Simulation summary

Crystal	Space group	Case	Method	Result
V1 W1	Cmmm	(001) plane strained biaxially by -1.5%	PBE	longest distance from W to its first shell of neighbours 2.671 Å; strain normal to the (001) plane 1.709 %
Ge2 Si4 W3	Cm	(100) plane strained biaxially by +2.25%	r2SCAN	longest distance from W to its first shell of neighbours 2.759 Å; strain normal to the (100) plane -0.688 %